the gas-phase protolysis GaF3 + HCl → GaClF2 + HF
functional: transition-state theory with Eckart tunneling on CCSD(T)//ωB97X-D3(BJ)
remark: the same calculation in ωB97M-V missed its lab check on rates; overstated, as the saddle lies below the reactants; its basis overbinds saddles with such heavy atoms, so the barrier is probably too low
log10 rate constant (cm3 molecule-1 s-1, 100 °C, high-P limit): -9.6
log10 rate constant (cm3 molecule-1 s-1, 200 °C, high-P limit): -10.0
log10 rate constant (cm3 molecule-1 s-1, 300 °C, high-P limit): -10.4
log10 rate constant (cm3 molecule-1 s-1, 400 °C, high-P limit): -10.7

addition reaction WO₂Cl₂ + SiH₄ → WO(SiH₃)(OH)Cl₂ in the gas phase
functional: transition-state theory with Eckart tunneling on PW6B95-D3(BJ)//ωB97X-D3(BJ)
remark: not checked against measurements; may be far slower at low pressure
log10 rate constant (cm3 molecule-1 s-1, 100 °C, high-P limit): -34.9
log10 rate constant (cm3 molecule-1 s-1, 200 °C, high-P limit): -30.4
log10 rate constant (cm3 molecule-1 s-1, 300 °C, high-P limit): -27.4
log10 rate constant (cm3 molecule-1 s-1, 400 °C, high-P limit): -25.2

gas-phase abstraction Rh(acac)(cod) + H → Rh(CH3C(O)CHC(CH2)O)(cod) + H2, acac: acetylacetonate, cod: 1,5-cyclooctadiene
functional: transition-state theory with Eckart tunneling on PW6B95-D3(BJ)//ωB97X-D3(BJ)
remark: not checked against measurements
log10 rate constant (cm3 molecule-1 s-1, 100 °C, high-P limit): -13.3
log10 rate constant (cm3 molecule-1 s-1, 200 °C, high-P limit): -12.8
log10 rate constant (cm3 molecule-1 s-1, 300 °C, high-P limit): -12.4
log10 rate constant (cm3 molecule-1 s-1, 400 °C, high-P limit): -12.1

formation of CpNiH and CH₂CHCH₂SiH₂SiH₃ from CpNi(allyl) and Si₂H₆ by gas-phase ligand exchange
functional: transition-state theory with Eckart tunneling on PW6B95-D3(BJ)//ωB97X-D3(BJ)
remark: not checked against measurements; part of the path wasn't followed, so the barrier may be higher; needs a change of spin, so may be far slower
log10(k_∞/cm³ molecule⁻¹ s⁻¹) at 100 °C on the singlet surface: -28.0
log10(k_∞/cm³ molecule⁻¹ s⁻¹) at 200 °C on the singlet surface: -25.1
log10(k_∞/cm³ molecule⁻¹ s⁻¹) at 300 °C on the singlet surface: -23.2
log10(k_∞/cm³ molecule⁻¹ s⁻¹) at 400 °C on the singlet surface: -21.8

silylation channel of the gas-phase TaCl₅ + SiHCl₃ reaction leading to Ta(SiCl₃)Cl₄ + HCl
functional: transition-state theory with Eckart tunneling on ωB97M-V//ωB97X-D3(BJ)
remark: not checked against measurements
log10 rate constant (cm3 molecule-1 s-1, 100 °C, high-P limit): -36.9
log10 rate constant (cm3 molecule-1 s-1, 200 °C, high-P limit): -32.3
log10 rate constant (cm3 molecule-1 s-1, 300 °C, high-P limit): -29.2
log10 rate constant (cm3 molecule-1 s-1, 400 °C, high-P limit): -27.1

gas-phase oxidative addition IrCp(CO) + NH3 → IrH(NH2)Cp(CO)
functional: transition-state theory with Eckart tunneling on PBE0-D3(BJ)//ωB97X-D3(BJ)
remark: the same calculation in ωB97M-V missed its lab check on rates; needs a change of spin, so may be far slower; overstated, as the saddle lies below the reactants; may be far slower at low pressure; strong spin-orbit coupling is left out
log10(k_∞/cm³ molecule⁻¹ s⁻¹) at 100 °C on the singlet surface: -9.3
log10(k_∞/cm³ molecule⁻¹ s⁻¹) at 200 °C on the singlet surface: -9.4
log10(k_∞/cm³ molecule⁻¹ s⁻¹) at 300 °C on the singlet surface: -9.9
log10(k_∞/cm³ molecule⁻¹ s⁻¹) at 400 °C on the singlet surface: -10.4

protolytic elimination of HF from MoF₆ + H₂O₂ to form Mo(OOH)F₅ in the gas phase
functional: transition-state theory with Eckart tunneling on PBE0-D3(BJ)//ωB97X-D3(BJ)
remark: the same calculation in ωB97M-V missed its lab check on rates
log10 rate constant (cm3 molecule-1 s-1, 100 °C, high-P limit): -21.7
log10 rate constant (cm3 molecule-1 s-1, 200 °C, high-P limit): -20.1
log10 rate constant (cm3 molecule-1 s-1, 300 °C, high-P limit): -19.0
log10 rate constant (cm3 molecule-1 s-1, 400 °C, high-P limit): -18.2

gas-phase reaction MoOCl4 + C6H5OH → Mo(OC6H5)(OH)Cl4, second reactant: a molecular model of a phenolic hydroxyl; surface modeled: an oxidised carbon mask, or a resist
functional: transition-state theory with Eckart tunneling on PW6B95-D3(BJ)//ωB97X-D3(BJ)
remark: not checked against measurements
log10 rate constant (cm3 molecule-1 s-1, 100 °C, high-P limit): -28.6
log10 rate constant (cm3 molecule-1 s-1, 200 °C, high-P limit): -25.9
log10 rate constant (cm3 molecule-1 s-1, 300 °C, high-P limit): -24.2
log10 rate constant (cm3 molecule-1 s-1, 400 °C, high-P limit): -22.9

gas-phase ligand exchange MoH2Cp2 + BCl3 → MoHCp2Cl + BHCl2
functional: transition-state theory with Eckart tunneling on PBE0-D3(BJ)//ωB97X-D3(BJ)
remark: not checked against measurements
log10 rate constant (cm3 molecule-1 s-1, 100 °C, high-P limit): -20.1
log10 rate constant (cm3 molecule-1 s-1, 200 °C, high-P limit): -19.1
log10 rate constant (cm3 molecule-1 s-1, 300 °C, high-P limit): -18.4
log10 rate constant (cm3 molecule-1 s-1, 400 °C, high-P limit): -17.9

gas-phase oxygen transfer Ru(dmbd)(CO)2 + N2O → RuO(dmbd)(CO)2 + N2, dmbd: 2,3-dimethylbutadiene
functional: transition-state theory with Eckart tunneling on ωB97M-V//ωB97X-D3(BJ)
remark: this method missed its lab check on rates; spin-contaminated; part of the path wasn't followed, so the barrier may be higher
log10 rate constant (cm3 molecule-1 s-1, 100 °C, high-P limit): -27.0
log10 rate constant (cm3 molecule-1 s-1, 200 °C, high-P limit): -24.2
log10 rate constant (cm3 molecule-1 s-1, 300 °C, high-P limit): -22.4
log10 rate constant (cm3 molecule-1 s-1, 400 °C, high-P limit): -21.0

gas-phase oxidative addition Ir(EtCp) + H2O → IrH(EtCp)(OH)
functional: transition-state theory with Eckart tunneling on PW6B95-D3(BJ)//ωB97X-D3(BJ)
remark: the same calculation in ωB97M-V missed its lab check on rates; needs a change of spin, so may be far slower; overstated, as the saddle lies below the reactants; may be far slower at low pressure; strong spin-orbit coupling is left out
log10(k_∞/cm³ molecule⁻¹ s⁻¹) at 100 °C on the singlet surface: -9.3
log10(k_∞/cm³ molecule⁻¹ s⁻¹) at 200 °C on the singlet surface: -9.3
log10(k_∞/cm³ molecule⁻¹ s⁻¹) at 300 °C on the singlet surface: -9.5
log10(k_∞/cm³ molecule⁻¹ s⁻¹) at 400 °C on the singlet surface: -10.0

the gas-phase silylation MoO2Cl2 + SiHCl3 → MoO2(SiCl3)Cl + HCl
functional: transition-state theory with Eckart tunneling on r2SCAN-D4//ωB97X-D3(BJ)
remark: not checked against measurements
log10 rate constant (cm3 molecule-1 s-1, 100 °C, high-P limit): -37.6
log10 rate constant (cm3 molecule-1 s-1, 200 °C, high-P limit): -32.7
log10 rate constant (cm3 molecule-1 s-1, 300 °C, high-P limit): -29.5
log10 rate constant (cm3 molecule-1 s-1, 400 °C, high-P limit): -27.2